orthorhombic HfS2 (hafnium disulfide) (Pbca) by DFT-LDA (remark: doubtful: it includes the strain energy of another functional's geometry) -> formation energy per atom -1.80 eV/atom
tetragonal Cu2AgAu (P4/mmm) by LAK -> formation energy per atom 0.02 eV/atom
LaScGa2 (Fm-3m) by TPSS -> formation energy per atom -0.57 eV/atom
tetragonal CoPtSi (P4/nmm) by MACE-MPA-0 (machine-learned potential) -> formation energy per atom -0.53 eV/atom
rhombohedral Ga5In2P7 (R3m) by HSE06 hybrid DFT -> formation energy per atom -0.44 eV/atom
rhombohedral GaNiIrBa (R3m) by MACE-MPA-0 (machine-learned potential) -> formation energy per atom -0.32 eV/atom
rhombohedral SnCd3S3Se (R3m) by DFT (PBEsol) -> formation energy per atom -0.52 eV/atom
cubic GaAu2Zr (Fm-3m) by r2SCAN meta-GGA -> formation energy per atom -0.47 eV/atom
orthorhombic Pb3SnMo2 (Fmm2) by r2SCAN meta-GGA -> formation energy per atom 0.30 eV/atom
rhombohedral Co3NbSi4 (R3) by TM (remark: doubtful: it includes the strain energy of another functional's geometry) -> formation energy per atom -0.48 eV/atom
hexagonal PdTiGe (P-6m2) by DFT-LDA (remark: doubtful: it includes the strain energy of another functional's geometry) -> formation energy per atom -0.70 eV/atom
tetragonal BiAuOTe (P4/nmm) by MACE-MPA-0 (machine-learned potential) -> formation energy per atom -0.60 eV/atom
hexagonal Pt4HfYSi2 (P-6m2) by PET-OMat-S (machine-learned potential) -> formation energy per atom -1.03 eV/atom
hexagonal Al2Mo2C (P63/mmc) by BEEF-vdW -> formation energy per atom -0.16 eV/atom
monoclinic Al7Co (P2/m) by HSE06 hybrid DFT -> formation energy per atom 0.00 eV/atom
rhombohedral Ge2Si2C (R3m) by DFT (PBEsol) -> formation energy per atom 0.37 eV/atom
tetragonal PtCu2Nb (P4/mmm) by rev-vdW-DF2 (remark: doubtful: it includes the strain energy of another functional's geometry) -> formation energy per atom 0.01 eV/atom
tetragonal Ru3W5 (P4/mmm) by r2SCAN meta-GGA -> formation energy per atom 0.29 eV/atom
orthorhombic Ag4Au3 (Immm) by SOGGA -> formation energy per atom -0.06 eV/atom
orthorhombic Al4YAg (Immm) by r2SCAN+rVV10 (remark: doubtful: it includes the strain energy of another functional's geometry) -> formation energy per atom -0.19 eV/atom
monoclinic AlNbO4 (aluminum niobate) (P2/c) by DFT-LDA (remark: doubtful: it includes the strain energy of another functional's geometry) -> formation energy per atom -3.21 eV/atom
Sc2In3Ga3N8 (P3m1) by DFT (PBEsol) -> formation energy per atom -0.60 eV/atom
MgAgAsO4 (Cmcm) by r2SCAN+D3(BJ) -> formation energy per atom -1.66 eV/atom
HgMg4S2Te3 (R3m) by r2SCAN meta-GGA -> formation energy per atom -1.05 eV/atom